compound  space group  method  lowest Γ-point phonon frequency excluding acoustic modes (imaginary reported as negative) [cm^-1]
TiAs2S6  R3  BEEF-vdW  89.67